Crystal; Space group; Case; Method; Calculated band gap with spin-orbit coupling, negative for an overlap [eV]
Rb2NiP2; Cmcm; temperature: 300, doping: 20; r2SCAN's bands with HSE06's correction to the gap (with spin-orbit coupling); 1.90
TlAgSe; P4/nmm; temperature: 300, doping: 20; r2SCAN's bands with HSE06's correction to the gap (with spin-orbit coupling); 0.73
Cs₂CuSb; Cmcm; temperature: 300, doping: 20; r2SCAN's bands with HSE06's correction to the gap (with spin-orbit coupling); 1.82